Simulation summary

ThSi2-type YSi₂ by r²SCAN => magnetization M 0.0 μ_B/atom
CoGa2Al6 in P-1 by r²SCAN => magnetization M 0.0 μ_B/atom